{"compound": "tetragonal SrScAs", "space_group": "P4/nmm, No. 129", "method": "r2SCAN+rVV10", "Sr 4d partial density of states at the Fermi level per eV per Sr atom": 0.47, "Sc 3d partial density of states at the Fermi level per eV per Sc atom": 0.83, "As 4s partial density of states at the Fermi level per eV per As atom": 0.010, "As 4p partial density of states at the Fermi level per eV per As atom": 0.091}